[r2SCAN] CaLaMgNbO6 in Cm: mean Bader basin volume (Ca) = 12.1 Å³, mean Bader basin volume (La) = 17.8 Å³, mean Bader basin volume (Mg) = 4.5 Å³, mean Bader basin volume (Nb) = 8.6 Å³, mean Bader basin volume (O) = 13.4 Å³
[r2SCAN] BaAgAuGa2 in Imm2: mean Bader basin volume (Ba) = 26.0 Å³, mean Bader basin volume (Ag) = 22.0 Å³, mean Bader basin volume (Au) = 27.7 Å³, mean Bader basin volume (Ga) = 20.2 Å³
[r2SCAN+rVV10] TlInPaCl6 in P-31c: mean Bader basin volume (Tl) = 33.3 Å³, mean Bader basin volume (In) = 32.5 Å³, mean Bader basin volume (Pa) = 19.7 Å³, mean Bader basin volume (Cl) = 34.9 Å³
[r2SCAN] Fr2AgScF6 in No. 225: mean Bader basin volume (Fr) = 35.2 Å³, mean Bader basin volume (Ag) = 19.5 Å³, mean Bader basin volume (Sc) = 8.1 Å³, mean Bader basin volume (F) = 14.7 Å³
[r2SCAN] RbNaCN2 in No. 13: mean Bader basin volume (Rb) = 28.0 Å³, mean Bader basin volume (Na) = 8.8 Å³, mean Bader basin volume (C) = 7.1 Å³, mean Bader basin volume (N) = 21.2 Å³
[r2SCAN] Ta3Nb3Au in No. 2: mean Bader basin volume (Ta) = 17.4 Å³, mean Bader basin volume (Nb) = 16.7 Å³, mean Bader basin volume (Au) = 22.2 Å³
[r2SCAN] V3CrB4 in No. 25: mean Bader basin volume (V) = 8.7 Å³, mean Bader basin volume (Cr) = 9.3 Å³, mean Bader basin volume (B) = 8.7 Å³
[r2SCAN+U] Ca2VWO6 in No. 12: mean Bader basin volume (Ca) = 11.8 Å³, mean Bader basin volume (V) = 8.7 Å³, mean Bader basin volume (W) = 8.6 Å³, mean Bader basin volume (O) = 12.7 Å³
[r2SCAN] TaPd2Pt in No. 119: mean Bader basin volume (Ta) = 12.6 Å³, mean Bader basin volume (Pd) = 15.3 Å³, mean Bader basin volume (Pt) = 18.1 Å³
[r2SCAN] Ca3Ga3Si2 in No. 63: mean Bader basin volume (Ca) = 14.9 Å³, mean Bader basin volume (Ga) = 26.6 Å³, mean Bader basin volume (Si) = 28.3 Å³
[r2SCAN+rVV10] RbInP2S7 in No. 5: mean Bader basin volume (Rb) = 28.9 Å³, mean Bader basin volume (In) = 15.2 Å³, mean Bader basin volume (P) = 10.2 Å³, mean Bader basin volume (S) = 30.1 Å³
[r2SCAN] Fe2PtO in C2: mean Bader basin volume (Fe) = 10.7 Å³, mean Bader basin volume (Pt) = 21.7 Å³, mean Bader basin volume (O) = 11.4 Å³
[r2SCAN+rVV10] Cs4FeSe4 in P42/nmc: mean Bader basin volume (Cs) = 41.1 Å³, mean Bader basin volume (Fe) = 12.2 Å³, mean Bader basin volume (Se) = 43.7 Å³
[r2SCAN] Mg2In in No. 62: mean Bader basin volume (Mg) = 9.5 Å³, mean Bader basin volume (In) = 48.4 Å³
[r2SCAN+rVV10] CsZnInI4 in No. 11: mean Bader basin volume (Cs) = 41.2 Å³, mean Bader basin volume (Zn) = 14.6 Å³, mean Bader basin volume (In) = 32.0 Å³, mean Bader basin volume (I) = 49.7 Å³
[r2SCAN] Pr3Ni4Ge4 in No. 71: mean Bader basin volume (Pr) = 20.3 Å³, mean Bader basin volume (Ni) = 16.0 Å³, mean Bader basin volume (Ge) = 20.5 Å³
[r2SCAN+rVV10] SnSbSe in No. 166: mean Bader basin volume (Sn) = 24.2 Å³, mean Bader basin volume (Sb) = 29.8 Å³, mean Bader basin volume (Se) = 35.3 Å³
[r2SCAN] Sc4Ni3Ru in P4/mmm: mean Bader basin volume (Sc) = 10.6 Å³, mean Bader basin volume (Ni) = 20.3 Å³, mean Bader basin volume (Ru) = 22.9 Å³
[r2SCAN] Ca2Pd6Sn in No. 164: mean Bader basin volume (Ca) = 13.3 Å³, mean Bader basin volume (Pd) = 20.8 Å³, mean Bader basin volume (Sn) = 18.9 Å³
[r2SCAN] PbLuCuSe3 in No. 63: mean Bader basin volume (Pb) = 24.6 Å³, mean Bader basin volume (Lu) = 14.3 Å³, mean Bader basin volume (Cu) = 13.9 Å³, mean Bader basin volume (Se) = 29.5 Å³
[r2SCAN+rVV10] Ca4Pd3Bi8 in No. 115: mean Bader basin volume (Ca) = 14.6 Å³, mean Bader basin volume (Pd) = 22.6 Å³, mean Bader basin volume (Bi) = 35.1 Å³
[r2SCAN] LaCr4Al8 in No. 139: mean Bader basin volume (La) = 21.8 Å³, mean Bader basin volume (Cr) = 16.5 Å³, mean Bader basin volume (Al) = 16.4 Å³
[r2SCAN] Y11Ni4Al9 in Cmmm: mean Bader basin volume (Y) = 16.9 Å³, mean Bader basin volume (Ni) = 21.9 Å³, mean Bader basin volume (Al) = 27.1 Å³
[r2SCAN] Li4SnSb2 in No. 166: mean Bader basin volume (Li) = 4.1 Å³, mean Bader basin volume (Sn) = 29.9 Å³, mean Bader basin volume (Sb) = 54.3 Å³
[r2SCAN+rVV10] C4H4O4Pb in P21/c: mean Bader basin volume (Pb) = 20.9 Å³, mean Bader basin volume (H) = 6.3 Å³, mean Bader basin volume (C) = 6.7 Å³, mean Bader basin volume (O) = 15.0 Å³
[r2SCAN+U] SrCaMn2O6 in No. 26: mean Bader basin volume (Sr) = 14.3 Å³, mean Bader basin volume (Ca) = 11.1 Å³, mean Bader basin volume (Mn) = 6.5 Å³, mean Bader basin volume (O) = 11.4 Å³
[r2SCAN] CuNi5Se8 in No. 216: mean Bader basin volume (Cu) = 14.5 Å³, mean Bader basin volume (Ni) = 11.3 Å³, mean Bader basin volume (Se) = 22.6 Å³
[r2SCAN+rVV10] MgTe in No. 166: mean Bader basin volume (Mg) = 7.4 Å³, mean Bader basin volume (Te) = 60.9 Å³
[r2SCAN+U] NiCo3F8 in No. 1: mean Bader basin volume (Ni) = 9.1 Å³, mean Bader basin volume (Co) = 9.6 Å³, mean Bader basin volume (F) = 14.5 Å³
[r2SCAN] CsCdInF6 in No. 74: mean Bader basin volume (Cs) = 42.7 Å³, mean Bader basin volume (Cd) = 14.5 Å³, mean Bader basin volume (In) = 11.1 Å³, mean Bader basin volume (F) = 17.2 Å³
[r2SCAN] Sr4Pt9Al13 in No. 187: mean Bader basin volume (Sr) = 17.6 Å³, mean Bader basin volume (Pt) = 34.5 Å³, mean Bader basin volume (Al) = 8.1 Å³
[r2SCAN] Ti8WSn2 in No. 71: mean Bader basin volume (Ti) = 13.7 Å³, mean Bader basin volume (W) = 29.4 Å³, mean Bader basin volume (Sn) = 30.4 Å³